SrInAgSe₃ in Cmcm, No. 63, in the unit cell of SrYAgSe₃ / MACE-MPA-0 (machine-learned potential) (remark: without LO-TO splitting) / highest zone-center phonon: 164 cm⁻¹
Mn2Pt3 in I4/mmm / GGA-PBEsol (remark: not the ground state) / transverse speed of sound in a polycrystal: 2.087 km/s / elastic Debye temperature: 286.5 K
La₆Pb₃O₂ in I4/mmm, No. 139 / MACE-MPA-0 (machine-learned potential) / elastic constant C44: 18.42 GPa / Poisson's ratio (Hill average): 0.310 / longitudinal speed of sound in a polycrystal: 3.186 km/s / transverse speed of sound in a polycrystal: 1.673 km/s / elastic Debye temperature: 179.5 K
CsK₃S₂ in P-4m2, No. 115 / GGA-PBEsol / formation energy: -1.06 eV per atom
HfTiSi in P4/nmm, No. 129 / N12 / volume: 16.6 Å³ per atom
CdZnGe₂P₄ in I-4, No. 82 / r²SCAN / volume: 21.2 Å³ per atom
RbKS in P4/nmm / r²SCAN / volume: 33.6 Å³ per atom
TiGe in P6₃/mmc, No. 194 / TM / density of states within about 0.2 eV of the Fermi level: 0.283 states/eV per atom / mean Fermi velocity: 3.508 10⁵ m/s